Computed values

compound; case; theory; remark; thermodynamic transition level ε(+2/0) referenced to the valence band maximum of monoclinic HfO2 [eV]; thermodynamic transition level ε(0/-1) referenced to the valence band maximum of monoclinic HfO2 [eV]
Mg on Hf's site near the interface of monoclinic HfO2(001) on amorphous SiO2; interface 2 + 1.2 Å into m-HfO2, 7 oxygen neighbours; HISS; "one site in one model; involves a charge at which the stack's own anions bond to each other; the same calculation in HSE06 missed its lab check"; 1.92; 2.27